r²SCAN run on NiAs-type manganese selenide in P63/mmc finished: highest phonon frequency ω_max = 229 1/cm, ω_LO,max at Γ = 229 1/cm, DOS-weighted average phonon frequency ω_av = 133 1/cm, Debye temperature from the first moment of the phonon density of states = 256 K, largest phonon band gap = 0 1/cm, zero-point energy correction = 24.8 meV atom⁻¹; vs measured: MnSe (cubic, Fm-3m): Debye temperature 360 K
r²SCAN run on C3 Sc4 in I-43d finished: highest phonon frequency ω_max = 660 1/cm, ω_LO,max at Γ = 660 1/cm, DOS-weighted average phonon frequency ω_av = 342 1/cm, Debye temperature from the first moment of the phonon density of states = 656 K, largest phonon band gap = 73 1/cm, zero-point energy correction = 63.6 meV atom⁻¹